DD-RSH-CAM predicts that YLaAl2O6 in R-3 has a theoretical band gap of 7.3 eV.
HSE06 gives monoclinic InTaO₄ (-1% (001) biaxial strain) a distance from In to its farthest first-shell neighbor of 2.208 Å and an out-of-plane strain ε_⊥ for the (001) orientation of 0.890 %.